crystal; symmetry; system; method; electron affinity (EA) [eV]
orthorhombic BiF3(011) surface; -; terminated by F over Bi, from the bulk band edges; hybrid DFT (HSE06); 2.03
orthorhombic Ba2YInS5(010) surface; Cmc21, no. 36; terminated by S over InS, from the bulk band edges; hybrid DFT (HSE06); 3.97